DFT results

With GLLB-SC, we obtain for trigonal AlGaInP₃ (space group P3m1) (+1.2% shear strain between [1-100] and [0001]) an electron effective mass m* of 0.14 m₀.
Calculations on tetragonal HgCdBr₄ (space group P-4m2) with r²SCAN+D3(BJ) yield an electron effective mass m* of 0.32 m₀.
Calculations on molysite (FeCl₃) with rVV10 (remark: doubtful) yield an electron effective mass m* of 2.96 m₀.
Calculations on tetragonal PbZrSr₂O₆ (space group P4/mmm) with PBEsol yield an electron effective mass m* of 0.30 m₀.
With r2SCAN, we obtain for monoclinic Ti₂SrBaO₆ (space group Pm) an electron effective mass m* of 0.81 m₀.
With PBEsol, we obtain for marcasite-type RuAs₂ (space group Pnnm) (+1.5% uniaxial strain along [010], other dimensions held) an electron effective mass m* of 0.74 m₀.
With GLLB-SC, we obtain for TiSiC2 (space group R3m) (+1.6% uniaxial strain along [11-20]) (remark: doubtful) an electron effective mass m* of 0.90 m₀.
With PBE, we obtain for orthorhombic TiHfSr₂O₆ (space group Amm2) (remark: doubtful) an electron effective mass m* of 2.24 m₀.
Calculations on Mg2TiSiO6 (space group Cm) with mBJ yield an electron effective mass m* of 2.03 m₀.
Calculations on monoclinic Rb₆ClBr₅ (space group C2/m) (-1% biaxial strain in the (100) plane) with PBEsol yield an electron effective mass m* of 0.31 m₀.
With PBE, we obtain for BaPbSn2O6 (space group P4/mmm) an electron effective mass m* of 0.20 m₀.
Calculations on hexagonal In₃Cl₂I (space group P-6m2) with PBE yield an electron effective mass m* of 0.21 m₀.
Calculations on orthorhombic NbTlS₃ (space group Pnma) with PBE yield an electron effective mass m* of 0.65 m₀.
With r2SCAN, we obtain for hexagonal AlGaSc₂O₆ (space group P-6m2) an electron effective mass m* of 0.58 m₀.
With PBEsol, we obtain for MgInAlO4 (space group R3m) an electron effective mass m* of 0.30 m₀.
With PBE, we obtain for LiAlTi2O6 (space group Pmm2) (remark: doubtful) an electron effective mass m* of 2.11 m₀.
Calculations on GeSiO4 (space group Pmn21) (+1.6% biaxial strain in the (001) plane) with PBEsol yield an electron effective mass m* of 0.35 m₀.
With PBE, we obtain for Sr3Hf2SnO9 (space group P4/mmm) (at 5 GPa) an electron effective mass m* of 0.43 m₀.
Calculations on orthorhombic CuK₂As (space group Cmcm) (at 1.5 GPa) with PBE yield an electron effective mass m* of 0.39 m₀.
Calculations on trigonal Al₃In₂BN₆ (space group P3m1) with PBE (remark: doubtful: the gap is so narrow that the bands may be inverted) yield an electron effective mass m* of 0.20 m₀.
Calculations on tetragonal SI₂ (space group P4₂/mnm) (on the lattice of SeI2) with r²SCAN+D3(BJ) yield an electron effective mass m* of 0.38 m₀.
With PBEsol, we obtain for orthorhombic SnGeN₂ (space group Ima2) (-1.5% biaxial strain in the (001) plane) an electron effective mass m* of 0.26 m₀.
Calculations on LaYIn2O6 (space group P3m1) (at 3 GPa) with mBJ yield an electron effective mass m* of 0.48 m₀.
Calculations on cubic Ta₂Zn₂O₇ (space group Fd-3m) with PBE yield an electron effective mass m* of 0.28 m₀.
With PBE+D3(BJ), we obtain for monoclinic Na₂H₃CO₄F (space group P2₁/m) (-1% biaxial strain in the (010) plane) an electron effective mass m* of 0.59 m₀.
With PBE, we obtain for Ba4PbSn5O15 (space group P4/mmm) (-1% biaxial strain in the (001) plane) an electron effective mass m* of 0.17 m₀.
Calculations on orthorhombic Ca₂Cs₂Cl₃Br₃ (space group Pmm2) with MS2 yield an electron effective mass m* of 0.38 m₀.
Calculations on a 2D sheet of InYTe₂Cl₂ (+4.8% biaxial strain in its plane) with PBE yield an electron effective mass m* of 0.58 m₀.
Calculations on orthorhombic AlY₂N₃ (space group Immm) with r2SCAN (remark: doubtful) yield an electron effective mass m* of 0.31 m₀.
Calculations on Pb3Zr2O7 (space group I4/mmm) with WC yield an electron effective mass m* of 0.41 m₀.
Calculations on Li2La2Ti3O10 (space group I4/mmm) (+0.75% biaxial strain in the (110) plane) with PBEsol yield an electron effective mass m* of 0.58 m₀.
Calculations on orthorhombic Mo₃WSe₈ (space group Pmm2) with LDA (remark: doubtful: the result may have an error that comes from the set-up or the analysis) yield an electron effective mass m* of 0.92 m₀.